Calculated properties

HSE06 hybrid DFT predicts that a (101)-oriented surface of Fe-Ir-In compound FeIr$_5$In$_4$ (P4/mmm) (11.9 Å film) (remark: doubtful: it includes the strain energy of another functional's geometry) has a γ$_{surf}$ of 2.15 J/m^2. DFT (PBEsol) gives La4SbSeS2 (Pmmm) a density of states within about 0.4 eV of the Fermi energy of 0.531 states/eV per atom and an energy relative to the composition-weighted average of La$_4$SbSe$_3$ and La$_4$SbS$_3$ in their Pmmm forms of 22.00 meV per atom.